Calculated properties

When CsCl-type RuSi(110) slab with Ru/Si termination and a CO adsorbate layer (slab area 0.97 × 10⁻¹⁴ cm² per cell) is calculated with rev-vdW-DF2 (remark: a forced packing, past saturation), the work function (13.4 per nm²) is 5.69 eV, the mean Bader charge per adsorbate (13.4 per nm²) is -0.30 e, the work function (14.4 per nm²) is 5.74 eV and the mean Bader charge per adsorbate (14.4 per nm²) is -0.32 e.
When an O atom (bonded to 2 Ga; to 1 In and 2 Ga without the defect; 1.52 Å from the defect) at interstitial H (charge -1; as a hydroxyl; nearest metals Ga at 2.5 Å, Ga at 2.5 Å, Ga at 2.7 Å, Ga at 3.0 Å and Ga at 3.1 Å) in In-Ga-O in the amorphous phase (In:Ga at. ratio 1:5) is calculated with r2SCAN (remark: such values missed their lab check; a learned potential made the glass; metals trap two of the electrons, and in HSE06 such forms are almost never as stable as charge +1; includes a lasting rearrangement of the glass), the quadrupole coupling C_Q of ¹⁷O is 4.20 MHz and the field-gradient asymmetry η is 0.54.
We ran harmonic transition-state theory on RPBE//rev-vdW-DF2 on the reaction step from Al(CH3)2* and MoF6* to Al(CH3)2F* and MoF5* on the Mo(111) facet (remark: a lower minimum lies just before the saddle) and found that its log10 of the forward rate constant in s⁻¹ (200 °C, per site at unit coverages) is 10.4, its log10 of the forward rate constant in s⁻¹ (300 °C, per site at unit coverages) is 10.2 and its log10 of the forward rate constant in s⁻¹ (400 °C, per site at unit coverages) is 10.1.
We ran r2SCAN+rVV10 on the etch step (*Ge)(*Si)Si(OH)2 + H2O(g) → (*Ge)Si(OH)3 + *SiH (H2O breaking the Si-Si back bond; once the site has reacted with 1 H2O) on (2×1)-reconstructed Si0.5Ge0.5(100) surface with each dimer atom terminated by one hydrogen atom (at the Si that starts bonded to O at 1.64, O at 1.65, Si at 2.36 and Ge at 2.41 Å, whose 2.36 Å bond breaks, 1.22 nm² cell) (remark: this method missed its lab check on barriers; one random arrangement of the alloy) and found that its activation barrier (from the adsorbed state) is 1.31 eV, its transition-state energy (relative to the separated reactants) is 0.80 eV and its reverse barrier is 1.77 eV.
When RuO4 adsorbed at the bare (110) facet of RuAl (undissociated, 1.00 molecules/nm²) is calculated with rev-vdW-DF2 (remark: the same calculation in r2SCAN+rVV10 missed its lab check; partly dissociated, with a bond stretched by over 18%; at best metastable, as a reacted form is lower in r2SCAN+rVV10), the adsorption energy (negative if bound) is -5.37 eV.
When an O atom (bonded to 2 Ga and 1 Zn; 3.35 Å from the defect) at an O vacancy holding two H (charge +2; as one H on metal and a hydroxyl; the missing O was bonded to 2 In, 1 Ga and 1 Zn; nearest metals Ga at 1.9 Å, Zn at 2.4 Å, In at 2.7 Å, In at 3.0 Å and In at 3.7 Å) in amorphous In-Ga-Zn oxide (In:Ga:Zn = 3:2:1) is calculated with r2SCAN (remark: not checked against measurements; a learned potential made the glass; without the cell's charged background, about 0.2 eV higher per unit of positive charge; with the core hole its sign may differ), the initial-state O 1s binding-energy shift (relative to its element's mean in the defect-free film) is 0.38 eV and the initial-state O 1s binding-energy shift (relative to the same atom without the defect) is 0.22 eV.
When WCl6 adsorbed on bare Ru(0001) (coverage 0.99 per nm², intact) is calculated with vdW-DF2 (remark: the same calculation in r2SCAN+rVV10 missed its lab check; at best metastable, as a reacted form is lower in r2SCAN+rVV10), the adsorption energy (negative if bound) is -2.07 eV.
We ran r2SCAN-D4//ωB97X-D3(BJ) on the production of OH⁻ plus ZrF3 by dissociative attachment of a free electron to vapor-phase ZrF3(OH) (remark: not checked against measurements) and found that its thermochemical threshold energy at 0 K is 3.80 eV.